Simulation summary

Crystal, System, Functional, Remark, Result
Hf(NH)I* dissociation into HfI* and NH* on the Hf/N-terminated HfN(100) surface, -, optB88-vdW//rev-vdW-DF2, the same calculation in rev-vdW-DF2 missed its lab check; the saddle is mainly another motion than the bond's breaking, transition-state energy relative to the adsorbed reactant 2.79 eV
the reaction Ta(CH3O)5(NH)* → Ta(CH3O)4(NH)* + CH3O* on N-terminated ε-TaN(10-11), -, optB88-vdW//rev-vdW-DF2, the same calculation in rev-vdW-DF2 missed its lab check, transition-state energy relative to the adsorbed reactant 0.09 eV
CH2CCHCC(a) → CHCCHCC(a) + H(a) on the Al-terminated (100) face of NiAl, -, optB88-vdW//rev-vdW-DF2, the same calculation in rev-vdW-DF2 missed its lab check, transition-state energy relative to the adsorbed reactant 0.80 eV
the reaction CH3CHCH2N(CH3)CH3* → CH3CHCH2* + N(CH3)2* on Al-terminated Ni2Al3(10-11), -, r2SCAN+rVV10//rev-vdW-DF2, the same calculation in rev-vdW-DF2 missed its lab check, transition-state energy relative to the adsorbed reactant 1.29 eV
the reaction MoO2(acac)2* → MoO2(CH3C(O)CHC(CH2)O)(acac)* + H* on Mo(321) precovered with 9.0 NH per nm², "1.67 nm² cell, acac: acetylacetonate", r2SCAN+rVV10//rev-vdW-DF2, "the same calculation in rev-vdW-DF2 missed its lab check on clean surfaces' barriers; the layer rearranges into a higher form than its reference, and a lower one may exist; the search may have missed a lower arrangement of the layer", transition-state energy relative to the adsorbed reactant 0.62 eV; apparent activation energy relative to the gas-phase reactant -3.78 eV
the reaction Cu(Me-amd)* → Cu* + Me-amd* on Al-terminated θ-CuAl2(001) precovered with 2.7 CH3CH(CH2)CH3 per nm², "1.46 nm² cell, Me-amd: N,N'-dimethylacetamidinate", RPBE//rev-vdW-DF2, the surface itself rearranges; the saddle has no imaginary mode on a rigid slab; the search may have missed a lower arrangement of the layer, transition-state energy relative to the adsorbed reactant 0.35 eV
reaction Al(acac)* → Al* + acac* on Al/Cu-terminated η2-CuAl(001) (axes b < c < a), acac: acetylacetonate, r2SCAN+rVV10//rev-vdW-DF2, the same calculation in rev-vdW-DF2 missed its lab check; DFT didn't follow the whole path, transition-state energy relative to the adsorbed reactant 1.34 eV
"Ta(CH3)3Cl2(ads) → Ta(CH2)(CH3)2Cl2(ads) + H(ads) on TaSi2(10-12) (Si termination, Ta precoverage 17.7 nm⁻²)", 1.53 nm² surface supercell, RPBE//rev-vdW-DF2, the surface itself rearranges; it may split as it lands; the layer has a lower arrangement that the search missed, transition-state energy relative to the adsorbed reactant 0.40 eV
elementary step SiCl2CH3* → SiClCH3* + Cl* at the Co/Si-terminated (110) surface of CoSi2, -, RPBE//rev-vdW-DF2, -, transition-state energy relative to the adsorbed reactant 0.23 eV
dissociation of adsorbed CH3OH into adsorbed CH3 and OH on Rh(111) with 1.9 cyclopentadienyl (Cp) per nm² already adsorbed, 1.57 nm² surface supercell, rev-vdW-DF2, "this method missed its lab check on clean surfaces' barriers; a lower path, on which other bonds change too, may exist", transition-state energy relative to the adsorbed reactant 1.98 eV; reverse activation barrier from the separately adsorbed products 2.17 eV; apparent activation energy relative to the gas-phase reactant 1.44 eV
the reaction RuCp2* → Ru(cyclo[CCHCHCHCH])(Cp)* + H* on Ru(10-15) precovered with 8.9 O per nm², 1.69 nm² cell, r2SCAN+rVV10//rev-vdW-DF2, "the same calculation in rev-vdW-DF2 missed its lab check on clean surfaces' barriers; the layer rearranges into a higher form than its reference, and a lower one may exist; an adsorbate's ring lies on the surface, and has nearly left its metal; the layer has a lower arrangement that the search missed; the search may have missed a lower arrangement of the layer", transition-state energy relative to the adsorbed reactant 0.89 eV
decomposition of adsorbed IrF to Ir and F adatoms on Ir(111) precovered with 23.3 × 10¹⁴ B atoms/cm², 1.03 nm² surface supercell, rev-vdW-DF2, this method missed its lab check on clean surfaces' barriers; the surface itself rearranges; the search may have missed a lower arrangement of the layer, transition-state energy relative to the adsorbed reactant 0.92 eV; reverse activation barrier from the separately adsorbed products 1.96 eV; difference in gas-referenced transition-state energy between the covered and clean surfaces (covered − clean) -1.72 eV
the reaction WOF4* → WF4* + O* on Si-terminated tetragonal WSi2(112) precovered with 3.2 N(CH3)2 per nm², 1.24 nm² cell, RPBE//rev-vdW-DF2, "the barrier may be too high, as the path starts above the reactants' lowest state; the surface itself rearranges; a lower path, on which other bonds change too, may exist; only an estimate, as no saddle converged; further bonds break past the saddle; the reactant is unbound in this method, so this means little", transition-state energy relative to the adsorbed reactant 1.86 eV
SiF2I2* → SiF2I* + I* on the Mo/Si-terminated (110) surface of tetragonal MoSi2, -, r2SCAN+rVV10//rev-vdW-DF2, the same calculation in rev-vdW-DF2 missed its lab check, transition-state energy relative to the adsorbed reactant 0.06 eV; apparent activation energy relative to the gas-phase reactant -2.04 eV
the reaction HCOOH* → HCOO* + H* on Pt(111), -, RPBE//rev-vdW-DF2, -, transition-state energy relative to the adsorbed reactant 0.61 eV; apparent activation energy relative to the gas-phase reactant 0.65 eV
elementary step AlHF2* → AlF2* + H* at the Al/Ru-terminated (110) surface of RuAl, -, r2SCAN+rVV10//rev-vdW-DF2, the same calculation in rev-vdW-DF2 missed its lab check; the slab's lower magnetic state isn't used; the top lies below the separated reactants or products, transition-state energy relative to the adsorbed reactant 0.10 eV; apparent activation energy relative to the gas-phase reactant -2.97 eV
"surface reaction SiH2I2* → SiHI2* + H* over IrSi(011), Si-terminated, axes b < a < c, with a preadsorbed Ir density of 19.1 per nm²", 1.57 nm² surface supercell, optB88-vdW//rev-vdW-DF2, the same calculation in rev-vdW-DF2 missed its lab check on clean surfaces' barriers; it may split as it lands; the saddle has no imaginary mode on a rigid slab; the surface itself rearranges, transition-state energy relative to the adsorbed reactant 0.27 eV
"step Si3H8* → SiH3SiH2* + SiH3* on the (111) surface of NiSi, Ni/Si-terminated, precovered with 0.6 iPr-dad per nm²", "1.54 nm² cell, iPr-dad: 1,4-diisopropyl-1,4-diazabutadiene", RPBE//rev-vdW-DF2, "an adsorbed state may be short-lived; a lower path, on which other bonds change too, may exist; the reactant is unbound in this method, so this means little", transition-state energy relative to the adsorbed reactant 0.89 eV
the reaction Mo(CH3NCH2)(N(CH3)2)* → Mo(N(CH3)2)* + CH3NCH2* on Si-terminated Mo5Si3(110), -, rev-vdW-DF2, this method missed its lab check, transition-state energy relative to the adsorbed reactant 1.02 eV
reaction Zr(CH3)Cp2* → Zr(CH3)(Cp)* + (Cp)* on Al-terminated D023-ZrAl3(110), -, rev-vdW-DF2, "this method missed its lab check; the barrier may be far too high, as the path may not begin at the reactant's lowest pose", transition-state energy relative to the adsorbed reactant 0.82 eV
elementary step CHOH* → HCO* + H* at the Si/Ti-terminated (0001) surface of Ti5Si3, -, optB88-vdW//rev-vdW-DF2, the same calculation in rev-vdW-DF2 missed its lab check; the program warned about an electronic state, transition-state energy relative to the adsorbed reactant 0.63 eV
reaction Hf(CH3O)(MeCp)2* → Hf(MeCp)2* + CH3O* on Si-terminated HfSi(210) (axes b < c < a), -, rev-vdW-DF2, this method missed its lab check, transition-state energy relative to the adsorbed reactant 1.27 eV
the reaction COOH* → CO* + OH* on Si-terminated ZrSi2(021) (axes c < a < b), -, RPBE//rev-vdW-DF2, "the barrier may be too low, as DFT didn't follow the whole path", transition-state energy relative to the adsorbed reactant 0.74 eV
"Si2H6* dissociation to 2 SiH3* on the Si termination of NiSi2(111), precovered with 15.6 Ni per nm²", 1.15 nm² surface supercell, RPBE//rev-vdW-DF2, the surface itself rearranges; an adsorbate has partly split, transition-state energy relative to the adsorbed reactant 0.45 eV